First-principles data

r2SCAN shifted to the HSE06 gap run on K-Au-Sn compound K₃AuSn₄ in Pmmn finished: refractive index along the a axis at 589 nm = 3.34, refractive index nb at 589 nm = 3.62, refractive index for 589 nm light polarised parallel to the c-axis = 2.92
r2SCAN shifted to the HSE06 gap run on AgIrF7 in Pnma finished: refractive index along the a axis at 589 nm = 6.08, refractive index nb at 589 nm = 1.70, refractive index for 589 nm light polarised parallel to the c-axis = 1.17